{"compound": "Y2SSe2", "space_group": "P-6m2, No. 187", "method": "PBE", "unit cell dimension a [Å]": 4.370, "c lattice constant [Å]": 9.052, "density [g/cm3]": 4.079, "mean nearest-neighbour (NN) spacing [Å]": 2.771, "minimum atomic pair distance r_min [Å]": 2.523}
{"compound": "SrHfZn2", "space_group": "P4/mmm", "method": "PBE", "unit cell dimension a [Å]": 3.477, "c lattice constant [Å]": 7.438, "density [g/cm3]": 7.328, "mean nearest-neighbour (NN) spacing [Å]": 2.982, "minimum atomic pair distance r_min [Å]": 2.866}
{"compound": "ordered SnSi1.5Ge0.5C2 (11-20) surface", "space_group": "R3m, No. 160", "system": "3.4 Å slab", "method": "MACE-MPA-0 (machine-learned potential)", "γ_surf [J/m²]": 0.92}
{"compound": "FeSi-type CrSi (001) surface", "system": "4.5 Å slab", "method": "PET-OMat-S (machine-learned potential)", "γ_surf [J/m²]": 1.80}
{"compound": "TlF-I", "system": "freestanding sheet, 4 ML", "method": "PBE", "E_vac − E_VBM [eV]": 5.40}
{"compound": "ordered K0.5Li0.5Ag3Se2", "space_group": "Cm, No. 8", "method": "PBEsol", "remark": "doubtful: the cell and its end members may not have kept one structure", "mixing energy relative to KAg3Se2 and LiAg3Se2 in the C2/m structure [meV/atom]": 23.89}
{"compound": "delta-HfN", "method": "PBEsol", "bulk modulus K [GPa]": 294, "lab value": "bulk modulus = 306 GPa (rock salt)"}
{"compound": "wurtzite AlAs", "space_group": "P63mc", "system": "(10-10) surface, 10.4 Å film", "method": "HSE06@PBE", "E_vac − E_VBM [eV]": 5.76, "lab value": "AlAs (F-43m): ionisation energy = 6 eV"}